Calculated properties

r2SCAN meta-GGA predicts that the $\mathrm{Si_{Hf}}$-$\mathrm{V_{Hf}}$ complex in HfO$_{2}$ (space group Pca2$_{1}$, #29) (most stable configuration on the diffusion path) (remark: a rival form or path lies close; not checked against measurements) has a P$_{min}$ (q = -4, E$_{F}$ at VBM), lowest principal value of the elastic dipole tensor P$_{ij}$ (P > 0 for expansion) of 11.6 eV, an elastic dipole P$_{mid}$ (intermediate eigenvalue, positive for outward expansion of the crystal), charge -4, E$_{F}$ = VBM of 17.1 eV and a largest principal value of the elastic dipole tensor in charge state -4 with the Fermi level at the VBM (positive for lattice expansion) of 23.4 eV.